First-principles data

Formula  Space group  Case  Theory  Remark  Result
FeCo₇Pt₈  C2/m, #12  Ru on the Co site (Ru_Co) (site 4 of 4), site fraction 1/21  r2SCAN  -  DOS within ~0.4 eV of EF 0.712 states/eV per atom; spin polarization near the Fermi level -48.76 %; net spin magnetic moment per cell 61.32 μB; highest spin moment of any atom 3.387 μB
Sr₂Zn₇In  P4̄m2, #115  neutral Zn vacancy defect (Vac_Zn) (site 1 of 5), supercell of 30 atoms  BEEF-vdW  -  DOS within ~0.4 eV of EF 0.498 states/eV per atom
Ta₂WRu₉  P4/mmm, #123  neutral Ru vacancy defect (Vac_Ru) (site 1 of 4), supercell of 48 atoms  r²SCAN+SOC  -  DOS within ~0.4 eV of EF 1.014 states/eV per atom
Hf₂S  P3̄m1, #164  W on the Hf site (W_Hf), site fraction 1/18  r²SCAN+SOC  -  DOS within ~0.4 eV of EF 0.388 states/eV per atom
Ni₃GaC  R3̄m, #166  -  HSE06  -  DOS within ~0.4 eV of EF 0.307 states/eV per atom
Fr₂AlSb₂  C2/c, #15  -  r²SCAN+rVV10+SOC  doubtful: the average over energy may be far from the value at the Fermi level itself, and can even change the other way  DOS within ~0.4 eV of EF 0.691 states/eV per atom
Ta₄Nb₂MoWCo₄  Amm2, #38  -  r²SCAN+rVV10  -  DOS within ~0.4 eV of EF 0.860 states/eV per atom; energy of mixing ΔE_mix (reference states: Ta₂NbMoCo₂ and Ta₂NbWCo₂, both in space group Fmm2) -0.298 meV per atom
MgPt₂Ga  I4/mmm, #139  neutral Ga vacancy defect (Vac_Ga), supercell of 32 atoms  HSEsol  -  DOS within ~0.4 eV of EF 0.181 states/eV per atom
La₂RuIr₃  P6₃/mmc, #194  In on the Ir site (In_Ir), doped with 5.56% indium  PBEsol  -  DOS within ~0.4 eV of EF 0.704 states/eV per atom
HfZrAsP  P63mc  Ti substituting for Zr, 1 in 8  HISS  -  DOS within ~0.4 eV of EF 0.211 states/eV per atom
Ca5Bi3  P63/mcm  As substituting for Bi, 1 in 12  HSE06  -  DOS within ~0.4 eV of EF 0.227 states/eV per atom
Rh₂Ga₂Ge  P3̄m1, #164  neutral Ge vacancy defect (Vac_Ge), supercell of 30 atoms  HISS  -  DOS within ~0.4 eV of EF 0.399 states/eV per atom